MVS gives a sheet of HfVS₂Se₂ (C2/m) (thickness 1 layer) a workfunction of 6.2 eV. HISS+SOC predicts that LaY₄Ag (101) (P4/mmm) (slab thickness = 10.4 Å) has a workfunction of 3.1 eV. r2SCAN meta-GGA predicts that a (001) film of Ca₂In₂Bi₃ (film thickness ca. 10 Å, {0001} surface in the underlying hexagonal setting, Ga substitution at the outermost In positions) (remark: doubtful) has a workfunction of 4.4 eV. vdW-DF2 predicts that Fe₄CoAl₂ (0001) (R3̄m) (slab thickness = 5.8 Å) has a workfunction of 4.7 eV.